Simulation summary

Fe–I pair (neutral atoms, isolated), lowest-energy spin-unrestricted solution found | scalar-relativistic r2SCAN | net number of unpaired electrons at 0.7 Å: 1 | net number of unpaired electrons at 0.8 Å: 1 | net number of unpaired electrons at 0.9 Å: 1 | net number of unpaired electrons at 1 Å: 1 | net number of unpaired electrons at 1.1 Å: 1 | net number of unpaired electrons at 1.2 Å: 3
Mn–Lu pair (neutral atoms, isolated), lowest-energy spin-unrestricted solution found | scalar-relativistic CCSD(T) (remark: unlike r2SCAN's) | net number of unpaired electrons at 0.3 Å: 0.00 | net number of unpaired electrons at 0.35 Å: 0.00 | net number of unpaired electrons at 1.5 Å: 0.00
Y–Ag pair (neutral atoms, isolated), lowest-energy spin-unrestricted solution found | scalar-relativistic LDA (remark: unlike r2SCAN's) | net number of unpaired electrons at 0.5 Å: 2 | net number of unpaired electrons at 1.8 Å: 0.00
Ru–Pt pair (neutral atoms, isolated), lowest-energy spin-unrestricted solution found | scalar-relativistic r2SCAN | net number of unpaired electrons at 0.4 Å: 4 | net number of unpaired electrons at 0.5 Å: 2 | net number of unpaired electrons at 0.6 Å: 4 | net number of unpaired electrons at 0.8 Å: 2 | net number of unpaired electrons at 0.9 Å: 2 | net number of unpaired electrons at 1 Å: 2
Al–Ni pair (neutral atoms, isolated), lowest-energy spin-unrestricted solution found | scalar-relativistic r2SCAN | net number of unpaired electrons at 0.2 Å: 1 | net number of unpaired electrons at 0.25 Å: 1 | net number of unpaired electrons at 0.3 Å: 1 | net number of unpaired electrons at 0.35 Å: 1 | net number of unpaired electrons at 0.4 Å: 1 | net number of unpaired electrons at 0.45 Å: 1
Br–Ta pair (neutral atoms, isolated), lowest-energy spin-unrestricted solution found | scalar-relativistic ωB97M-V (remark: unlike r2SCAN's) | net number of unpaired electrons at 2 Å: 2 | net number of unpaired electrons at 2.2 Å: 2
I–Re pair (neutral atoms, isolated), lowest-energy spin-unrestricted solution found | scalar-relativistic CCSD(T) (remark: unlike r2SCAN's) | net number of unpaired electrons at 0.6 Å: 2
an isolated pair of neutral Li and Br atoms, lowest electronic state found, spin-unrestricted | scalar-relativistic r2SCAN | net number of unpaired electrons at 1.6 Å: 0.00 | net number of unpaired electrons at 1.8 Å: 0.00
Ga–Sb pair (neutral atoms, isolated), lowest-energy spin-unrestricted solution found | scalar-relativistic r2SCAN | net number of unpaired electrons at 0.8 Å: 0.00 | net number of unpaired electrons at 0.9 Å: 0.00 | net number of unpaired electrons at 1 Å: 0.00 | net number of unpaired electrons at 1.1 Å: 0.00 | net number of unpaired electrons at 1.2 Å: 0.00 | net number of unpaired electrons at 1.3 Å: 0.00
Mo–Xe pair (neutral atoms, isolated), lowest-energy spin-unrestricted solution found | scalar-relativistic CCSD(T) (remark: unlike r2SCAN's) | net number of unpaired electrons at 1.3 Å: 0.00 | net number of unpaired electrons at 1.4 Å: 0.00
an isolated pair of neutral Lu and Pt atoms, lowest electronic state found, spin-unrestricted | scalar-relativistic ωB97M-V (remark: unlike r2SCAN's) | net number of unpaired electrons at 0.6 Å: 3 | net number of unpaired electrons at 0.9 Å: 1
Sn–Hf pair (neutral atoms, isolated), lowest-energy spin-unrestricted solution found | scalar-relativistic r2SCAN | net number of unpaired electrons at 1.5 Å: 2 | net number of unpaired electrons at 2 Å: 0.00 | net number of unpaired electrons at 2.2 Å: 0.00 | net number of unpaired electrons at 2.4 Å: 0.00
an isolated pair of neutral Sr and Rh atoms, lowest electronic state found, spin-unrestricted | scalar-relativistic r2SCAN | net number of unpaired electrons at 1.4 Å: 1 | net number of unpaired electrons at 1.5 Å: 1 | net number of unpaired electrons at 1.6 Å: 1 | net number of unpaired electrons at 1.8 Å: 1 | net number of unpaired electrons at 2 Å: 1 | net number of unpaired electrons at 2.2 Å: 1
V–Pb pair (neutral atoms, isolated), lowest-energy spin-unrestricted solution found | scalar-relativistic ωB97M-V (remark: unlike r2SCAN's) | net number of unpaired electrons at 2.4 Å: 3
Si–Cu pair (neutral atoms, isolated), lowest-energy spin-unrestricted solution found | scalar-relativistic ωB97M-V (remark: unlike r2SCAN's) | net number of unpaired electrons at 1.4 Å: 1
Na–Ca pair (neutral atoms, isolated), lowest-energy spin-unrestricted solution found | scalar-relativistic r2SCAN | net number of unpaired electrons at 0.4 Å: 1 | net number of unpaired electrons at 0.5 Å: 3 | net number of unpaired electrons at 0.6 Å: 3 | net number of unpaired electrons at 0.7 Å: 3 | net number of unpaired electrons at 0.8 Å: 1 | net number of unpaired electrons at 0.9 Å: 1
Cu–Pb pair (neutral atoms, isolated), lowest-energy spin-unrestricted solution found | scalar-relativistic PBE0 (remark: unlike r2SCAN's) | net number of unpaired electrons at 1.6 Å: 3
Si–Mo pair (neutral atoms, isolated), lowest-energy spin-unrestricted solution found | scalar-relativistic ωB97M-V (remark: unlike r2SCAN's) | net number of unpaired electrons at 0.2 Å: 0.00 | net number of unpaired electrons at 0.25 Å: 0.00 | net number of unpaired electrons at 0.3 Å: 0.00 | net number of unpaired electrons at 0.35 Å: 0.00 | net number of unpaired electrons at 1.1 Å: 0.00 | net number of unpaired electrons at 1.3 Å: 2
V–Kr pair (neutral atoms, isolated), lowest-energy spin-unrestricted solution found | scalar-relativistic Hartree-Fock (remark: unlike r2SCAN's) | net number of unpaired electrons at 1.8 Å: 3 | net number of unpaired electrons at 2.8 Å: 3 | net number of unpaired electrons at 3 Å: 3
Ga–Bi pair (neutral atoms, isolated), lowest-energy spin-unrestricted solution found | scalar-relativistic PBE0 (remark: unlike r2SCAN's) | net number of unpaired electrons at 0.4 Å: 2 | net number of unpaired electrons at 0.45 Å: 2 | net number of unpaired electrons at 0.5 Å: 2
Mn–Fe pair (neutral atoms, isolated), lowest-energy spin-unrestricted solution found | scalar-relativistic r2SCAN | net number of unpaired electrons at 1.3 Å: 3 | net number of unpaired electrons at 1.4 Å: 3 | net number of unpaired electrons at 1.5 Å: 3 | net number of unpaired electrons at 2 Å: 9 | net number of unpaired electrons at 2.2 Å: 9
Ca–Cs pair (neutral atoms, isolated), lowest-energy spin-unrestricted solution found | scalar-relativistic PBE0 (remark: unlike r2SCAN's) | net number of unpaired electrons at 0.3 Å: 3
K–Mn pair (neutral atoms, isolated), lowest-energy spin-unrestricted solution found | scalar-relativistic MP2 (remark: unlike r2SCAN's) | net number of unpaired electrons at 2.8 Å: 6 | net number of unpaired electrons at 3 Å: 6
Co–Kr pair (neutral atoms, isolated), lowest-energy spin-unrestricted solution found | scalar-relativistic Hartree-Fock (remark: unlike r2SCAN's) | net number of unpaired electrons at 1.5 Å: 3 | net number of unpaired electrons at 1.6 Å: 3 | net number of unpaired electrons at 1.8 Å: 3